With PBEsol, we obtain for Pt6AuCu5 (No. 71) a Debye temperature derived from elastic moduli of 267.6 K.

With PBEsol, we obtain for Ta2Rh3 (No. 43) a Debye temperature derived from elastic moduli of 322.6 K.

With PBEsol, we obtain for YAlCO (No. 166) a Debye temperature derived from elastic moduli of 681.9 K.

Calculations on Y5ScNi2Zn4 (No. 12) with r2SCAN yield a Debye temperature derived from elastic moduli of 309.6 K.

With PBEsol, we obtain for TaPt2Si3 (No. 26) a Debye temperature derived from elastic moduli of 381.1 K.

With PBEsol, we obtain for Hf2NiC (Cmcm) a Debye temperature derived from elastic moduli of 372.5 K.

Calculations on CrB4 (No. 71) with PBEsol yield a Debye temperature derived from elastic moduli of 1327 K.

Calculations on SrPtSbAs (Amm2) with PET-OMat-S (machine-learned potential) yield a Debye temperature derived from elastic moduli of 188.0 K.

Calculations on Cs2NaLi2Br5 (No. 12) with PET-OMat-S+D3(BJ) (machine-learned potential) yield a Debye temperature derived from elastic moduli of 157.9 K.

Calculations on Pd5AuAl6 (No. 10) with PBEsol yield a Debye temperature derived from elastic moduli of 343.3 K.

Calculations on RuRhNi2 (No. 119) with PBEsol yield a Debye temperature derived from elastic moduli of 515.2 K.

With LDA, we obtain for Mg2PbSiP4 (No. 82) a Debye temperature derived from elastic moduli of 321.5 K.

With PBEsol, we obtain for Y6Rh5Ga (No. 71) a Debye temperature derived from elastic moduli of 271.7 K.

Calculations on HfNb2Mo8 (No. 12) with PBEsol yield a Debye temperature derived from elastic moduli of 404.9 K.

Calculations on Cu4Sn3Pb5 (No. 215) with PBEsol yield a Debye temperature derived from elastic moduli of 140.3 K.

With PET-OMAD-S (machine-learned potential), we obtain for Sn2Si5GeC2 (No. 8) a Debye temperature derived from elastic moduli of 341.7 K.